Calculated properties

We ran DFT (PBEsol) on trigonal BiBr$_6$HgRb (P312) (remark: without LO-TO splitting) and found that its top optical phonon is 152 cm⁻¹.